First-principles data

Aea2 Si2CN4(100) on P63mc CdSe(11-20) by r2SCAN+rVV10 => work of separation 0.566 J/m^2, closest atomic contact across the interface 2.23 Å, interfacial dipole 0.301 eV
cubic CaF2(110)/orthorhombic MoO3(100) interface by r2SCAN+rVV10 => work of separation 0.316 J/m^2, closest atomic contact across the interface 2.56 Å, interfacial dipole 0.254 eV
Bi(0001)/SrHfO3(001) (orthorhombic perovskite structure) interface by r2SCAN+rVV10 => film–substrate separation 2.42 Å
InxAl1−xSb (x = 0.25)/In0.9375Ga0.0625As0.4375Sb0.5625 interface, coherently strained to (001)-oriented In0.25Al0.75Sb by HSE06+SOC (remark: a layer has next to no gap) => CBO (second layer − the first layer) -1.23 eV, VBO (first layer − the second layer) -0.164 eV, calculated band gap Eg of the first layer 1.42 eV, calculated band gap Eg of the second layer 0.0242 eV
tetragonal YSi2(001)/orthorhombic AlInN2(100) [wurtzite (11-20)] interface by r2SCAN+rVV10 => closest atomic contact across the interface 1.75 Å, interfacial dipole 0.943 eV
cubic GaAs(100) on top of monoclinic ZnAs2(100) by r2SCAN+rVV10 with HSE06 band edges => VBO (film − the substrate) -0.273 eV, CBO (film − the substrate) 0.153 eV
monoclinic AlNbO4(20-1)/cubic CaF2(110) interface by r2SCAN+rVV10 => work of separation 0.457 J/m^2, closest atomic contact across the interface 2.18 Å, interfacial dipole 1.20 eV
CaYNi (Cmcm) by DFT-r2SCAN => formation enthalpy -0.22 eV per atom
forsterite (Mg2SiO4) (Pnma), (121) surface by DFT-r2SCAN => surface formation energy 1.53 J/m^2
GaAs/GaAs0.9375P0.0625 on In0.125Al0.875As(001) by HSE06+SOC => CBO (second layer − the first layer) 0.0268 eV, VBO (first layer − the second layer) 0.0143 eV, calculated band gap Eg of the first layer 1.14 eV, calculated band gap Eg of the second layer 1.18 eV
R-3m TlSbTe2(10-11) on I-42d CuInSe2(110) by r2SCAN+rVV10 with HSE06 band edges => VBO (film − the substrate) 0.818 eV, CBO (film − the substrate) 0.187 eV
cubic SrMg(110)/cubic FeNi3(100) interface, lattice match 3 by r2SCAN+rVV10 => work of separation 2.47 J/m^2, closest atomic contact across the interface 2.57 Å, ΔΦ (film relative to the substrate) -1.85 eV
cubic Nb(100)/orthorhombic Si2N2O(010) interface, lattice match 4 by r2SCAN+rVV10 => closest atomic contact across the interface 2.07 Å, interfacial dipole -1.26 eV
Pm-3m SmRh(110) on Pnma SrZrO3(001) by r2SCAN+rVV10 with HSE06 band edges (remark: this method failed a lab check: a barrier's change between two metals on one substrate; 4f levels left out) => n-type SBH 1.31 eV, p-type SBH 3.99 eV
GaN/In0.3125Al0.4375Ga0.25N on ZnO(0001) by HSE06+SOC => calculated band gap Eg of the first layer 3.04 eV
cubic AlP(110)/cubic TlBr(110) interface, lattice match 2 by r2SCAN+rVV10 => work of separation 0.838 J/m^2, closest atomic contact across the interface 2.45 Å, interfacial dipole 1.04 eV
Fm-3m TiN(100) on P63/mmc InGaO3(11-20) by r2SCAN+rVV10 => closest atomic contact across the interface 1.82 Å, interfacial dipole -1.03 eV
F-43m BeSe(100) on P-421m AgYTe2(001) by r2SCAN+rVV10 => work of separation 0.938 J/m^2, closest atomic contact across the interface 2.54 Å, interfacial dipole 1.05 eV
cubic KF(100) contacted by cubic ScPt(110), lattice match 2 by r2SCAN+rVV10 with HSE06 band edges (remark: this method failed a lab check: a barrier's change between two metals on one substrate) => n-type SBH 0.898 eV, p-type SBH 7.50 eV
orthorhombic Cu2GeTe3(010)/monoclinic Nb2Se(001) interface by r2SCAN+rVV10 => work of separation 0.704 J/m^2, closest atomic contact across the interface 2.80 Å, ΔΦ (film relative to the substrate) 0.963 eV
monolayer ScOBr stacked on monolayer WSeS by r2SCAN+rVV10 with HSE06 band edges (remark: this method failed a lab check: barrier for holes) => VBO (bottom layer − the top layer) 2.21 eV
NiAl on an In2AsP(001) substrate by DFT-r2SCAN => interfacial energy γ 1.18 J/m^2
Im-3m W(111) on P63/mmc NbSe2(0001), fit 2 by r2SCAN+rVV10 => work of separation 2.25 J/m^2, closest atomic contact across the interface 2.45 Å, ΔΦ (film relative to the substrate) -1.58 eV
P63/mmc Ti(0001) on P63/mmc GaSe(0001) by r2SCAN+rVV10 => closest atomic contact across the interface 2.39 Å, interfacial dipole -0.518 eV